Task: estimate the GGA-PBEsol result for the band of the bend of OH bonded to Si (mixed with the Si-O stretch of OH bonded to Si; motion of the slab's own bonds; the higher in wavenumber of 2 such; 4 modes per cell) at the reacting site before the step O-H* + SiPh(OMe)3 → O-SiPh(OMe)2* + MeOH on α-cristobalite SiO₂(101) surface with 4.9 single silanol groups per nm² (cell covering 1.6 square nanometres) (remark: not checked against measurements; rough, from few k-points).
Answer: IR band intensity per simulation cell (sum over both field directions parallel to the surface) 310 km/mol